Calculated properties

At the r²SCAN+rVV10 with HSE06 band edges level, AgAlSe2(101) with a RbTmS2(0001) overlayer (remark: 4f levels left out) shows a valence band offset Ev(RbTmS2) − Ev(AgAlSe2) of 1.96 eV and a conduction band offset Ec(RbTmS2) − Ec(AgAlSe2) of 2.83 eV. According to r²SCAN+rVV10, hexagonal C(0001)/Ba2PbO4(001) (remark: this method failed a lab check: work of separation) has a work of separation W_sep of 0.395 J/m^2. According to r²SCAN+rVV10, Tl(0001)/HfS2 monolayer has an energy per unit area to separate the interface into unrelaxed slabs of 0.553 J/m^2, an out-of-plane spacing between the 2D layer and the electrode of 2.94 Å, a WF of the contact of 3.58 eV and a vacuum level (VL) shift due to the added sheet of 1.46 eV. At the HSE06 + SOC level, the InP/InAs0.375P0.625 interface on a (001) InP substrate shows a conduction band offset Ec(InAs0.375P0.625) − Ec(InP) of -0.173 eV, a valence band offset Ev(InP) − Ev(InAs0.375P0.625) of -0.255 eV, a calculated Eg(InP) of 1.38 eV and a calculated Eg(InAs0.375P0.625) of 0.956 eV. At the r²SCAN+rVV10 with HSE06 band edges level, cubic CdS(110) with a XeIF7(112) overlayer shows a valence band offset Ev(XeIF7) − Ev(CdS) of -2.92 eV and a conduction band offset Ec(XeIF7) − Ec(CdS) of -0.336 eV. At the r2SCAN level, NbTi on amorphous Al2O3 (remark: a learned potential made the glass; this method failed a lab check: effective work function on HfO₂) shows an effective workfunction Φ_eff of 3.86 eV. According to r²SCAN+rVV10, P63/mmc Mg(0001) on P-421c Pd4S(100) has a work of separation W_sep of 3.32 J/m^2, a minimum atom–atom distance between film and substrate of 2.49 Å and a contact potential of -0.997 eV. According to r²SCAN+rVV10, PtCoO2(0001)/Pt2Ge(10-10), lattice match 2 has a work of separation W_sep of 4.68 J/m^2, a minimum atom–atom distance between film and substrate of 2.41 Å and a contact potential of 0.158 eV. At the r²SCAN+rVV10 level, AlGeSe in R-3m shows a G of 23 GPa and a tensile modulus of 57 GPa. At the HSE06 + SOC level, the AlAs0.9375P0.0625/Al0.75Ga0.25As interface on a (001) GaAs substrate shows a conduction band offset Ec(Al0.75Ga0.25As) − Ec(AlAs0.9375P0.0625) of 0.157 eV, a valence band offset Ev(AlAs0.9375P0.0625) − Ev(Al0.75Ga0.25As) of -0.183 eV, a calculated Eg(AlAs0.9375P0.0625) of 1.99 eV and a calculated Eg(Al0.75Ga0.25As) of 1.96 eV. At the r²SCAN+rVV10 level, Hf5Si3(0001)/body-centered cubic W(111), lattice match 2 shows a work of separation W_sep of 5.74 J/m^2, a minimum atom–atom distance between film and substrate of 2.59 Å and a contact potential of -1.18 eV. According to r²SCAN+rVV10, Fm-3m Mg2Si(110) on I-42d CuGaS2(110) has a work of separation W_sep of 1.01 J/m^2, a minimum atom–atom distance between film and substrate of 2.28 Å and an interface dipole of -0.808 eV. At the r²SCAN+rVV10 level, Ti3AlN(100)/Ta2GaC(0001) shows a work of separation W_sep of 4.08 J/m^2, a minimum atom–atom distance between film and substrate of 2.66 Å and a contact potential of -0.885 eV. At the r²SCAN+rVV10 with HSE06 band edges level, Ba3V2O8(01-12) with a SnO(001) overlayer shows a valence band offset Ev(SnO) − Ev(Ba3V2O8) of 3.19 eV and a conduction band offset Ec(SnO) − Ec(Ba3V2O8) of -1.91 eV. According to r²SCAN+rVV10, PdSb2(111)/B6O(10-11), lattice match 2 has a minimum atom–atom distance between film and substrate of 2.22 Å and an interface dipole of -1.28 eV. At the r²SCAN+rVV10 level, Fm-3m TiN(100) on I4/mmm Ba2ZrS4(001) shows a minimum atom–atom distance between film and substrate of 2.70 Å and an interface dipole of -0.337 eV.